DFT results

| Compound | Symmetry | System | Theory | Remark | Result |
|---|---|---|---|---|---|
| monoclinic HfO2 | P21/c, no. 14 | defect pair of substitutional La on the Hf site and substitutional C on the O site | DFT (r2SCAN) | - | lowest obtained energy ΔE_min at 4.6 Å defect spacing and charge -3, measured from the closest-pair configuration -0.46 eV; lowest obtained energy ΔE_min at 4.92 Å defect spacing and charge -3, measured from the closest-pair configuration -0.64 eV |
| Ga1 P1 | - | defect pair of substitutional Te on the P site and substitutional Mg on the Ga site | DFT (r2SCAN) | - | lowest obtained energy ΔE_min at 4.52 Å defect spacing and charge 0, measured from the closest-pair configuration 0.18 eV |
| As1 Ga1 | - | defect pair of substitutional Sn on the Ga site and substitutional Si on the As site | DFT (r2SCAN) | - | lowest obtained energy ΔE_min at 4.7 Å defect spacing and charge 0, measured from the closest-pair configuration 0.27 eV |
| ceria (CeO2) | Fm-3m, no. 225 | defect pair of an O vacancy and substitutional Sc on the Ce site | DFT (r2SCAN) | - | lowest obtained energy ΔE_min at 4.51 Å defect spacing and charge +1, measured from the closest-pair configuration 0.57 eV |
| monoclinic ZrO2 | P21/c, no. 14 | defect pair of an O vacancy and substitutional Ga on the Zr site | DFT (r2SCAN) | - | lowest obtained energy ΔE_min at 3.61 Å defect spacing and charge +1, measured from the closest-pair configuration 0.93 eV; lowest obtained energy ΔE_min at 3.75 Å defect spacing and charge +1, measured from the closest-pair configuration 0.95 eV; lowest obtained energy ΔE_min at 3.96 Å defect spacing and charge +1, measured from the closest-pair configuration 0.82 eV; lowest obtained energy ΔE_min at 4.31 Å defect spacing and charge +1, measured from the closest-pair configuration 0.79 eV; lowest obtained energy ΔE_min at 4.57 Å defect spacing and charge +1, measured from the closest-pair configuration 0.88 eV; lowest obtained energy ΔE_min at 4.81 Å defect spacing and charge +1, measured from the closest-pair configuration 0.87 eV |
| wurtzite ZnO | P63mc | In on Zn's site next to Si on Zn's site | DFT (r2SCAN) | - | lowest obtained energy ΔE_min at 4.56 Å defect spacing and charge +3, measured from the closest-pair configuration -0.27 eV |
| Ge | - | defect pair of a substitutional Ga impurity and a substitutional B impurity | DFT (r2SCAN) | - | lowest obtained energy ΔE_min at 4.01 Å defect spacing and charge -2, measured from the closest-pair configuration -0.08 eV; lowest obtained energy ΔE_min at 4.71 Å defect spacing and charge -2, measured from the closest-pair configuration -0.09 eV; lowest obtained energy ΔE_min at 5.68 Å defect spacing and charge -2, measured from the closest-pair configuration -0.14 eV |
| alpha-Al2O3 | R-3c, no. 167 | defect pair of substitutional Zn on the Al site and substitutional La on the Al site | DFT (r2SCAN) | - | lowest obtained energy ΔE_min at 3.85 Å defect spacing and charge -1, measured from the closest-pair configuration -0.04 eV |
| Ga1 N1 | - | defect pair of substitutional As on the N site and substitutional Al on the Ga site | DFT (r2SCAN) | - | lowest obtained energy ΔE_min at 3.23 Å defect spacing and charge 0, measured from the closest-pair configuration -0.20 eV; lowest obtained energy ΔE_min at 3.73 Å defect spacing and charge 0, measured from the closest-pair configuration -0.23 eV; lowest obtained energy ΔE_min at 3.74 Å defect spacing and charge 0, measured from the closest-pair configuration -0.25 eV; lowest obtained energy ΔE_min at 4.54 Å defect spacing and charge 0, measured from the closest-pair configuration -0.28 eV |
| 4H-SiC | P63mc | Be on Si's site next to S on C's site | DFT (r2SCAN) | - | lowest obtained energy ΔE_min at 3.61 Å defect spacing and charge 0, measured from the closest-pair configuration 1.65 eV |
| In1 P1 | - | defect pair of an In vacancy and a P antisite on the In site | DFT (r2SCAN) | P_In–v_In can rearrange into a lower defect | lowest obtained energy ΔE_min at 5.91 Å defect spacing and charge -1, measured from the closest-pair configuration 0.57 eV |
| Al1 N1 | - | defect pair of substitutional O on the N site and substitutional O on the N site | DFT (r2SCAN) | - | lowest obtained energy ΔE_min at 4.37 Å defect spacing and charge +2, measured from the closest-pair configuration -0.21 eV |
| β-Si3N4 | P63/m, no. 176 | defect pair of substitutional P on the Si site and substitutional Ge on the Si site | DFT (r2SCAN) | - | lowest obtained energy ΔE_min at 3.89 Å defect spacing and charge +1, measured from the closest-pair configuration 0.09 eV |
| molybdenite (MoS2) | P63/mmc, no. 194 | defect pair of substitutional O on the S site and substitutional N on the S site | DFT (r2SCAN) | - | lowest obtained energy ΔE_min at 4.44 Å defect spacing and charge -1, measured from the closest-pair configuration 0.10 eV; lowest obtained energy ΔE_min at 4.77 Å defect spacing and charge -1, measured from the closest-pair configuration 0.12 eV |
| alpha-quartz GeO2 | - | defect pair of substitutional F on the O site and substitutional Al on the Ge site | DFT (r2SCAN) | - | lowest obtained energy ΔE_min at 3.39 Å defect spacing and charge 0, measured from the closest-pair configuration 0.72 eV; lowest obtained energy ΔE_min at 3.42 Å defect spacing and charge 0, measured from the closest-pair configuration 0.93 eV; lowest obtained energy ΔE_min at 3.63 Å defect spacing and charge 0, measured from the closest-pair configuration 0.78 eV; lowest obtained energy ΔE_min at 4.08 Å defect spacing and charge 0, measured from the closest-pair configuration 0.77 eV |
| monoclinic Ga2O3 | - | defect pair of substitutional Cl on the O site and substitutional Cl on the O site | DFT (r2SCAN) | - | lowest obtained energy ΔE_min at 3.92 Å defect spacing and charge +2, measured from the closest-pair configuration -0.03 eV |